Simulation summary

As1 S2 Sc1 [P1, no. 1] | PBEsol (remark: doubtful) | average high-frequency dielectric constant 9.235 | static refractive index n(0) averaged over directions 3.039
thallium cadmium fluoride (Tl₂CdF₄) [I4/mmm, no. 139], lattice parameters set to Tl₂ZnF₄ values | EV93 | average high-frequency dielectric constant 3.418 | static refractive index n(0) averaged over directions 1.849 | birefringence (ne − no) 0.008
Bi1 S12 Sb5 Sc2 [P1, no. 1] | r2SCAN | average high-frequency dielectric constant 8.632 | static refractive index n(0) averaged over directions 2.938
barium tantalum oxide (BaTa₂O₆) [C2/m, no. 12] | r2SCAN | average high-frequency dielectric constant 3.658 | static refractive index n(0) averaged over directions 1.913